Calculated properties

| compound | space group | system | theory | net spin within the atom's Voronoi cell [electrons] |
|---|---|---|---|---|
| alpha-quartz silicon dioxide | P3221, no. 154 | P(Si)-O(i), charge 0, spin 1/2, about C2 symmetry, nucleus: Si with 4 O at 1.61 Å, 3.39 Å from the atom with the most spin | PBEsol on HSE06 geometries | 0.000 |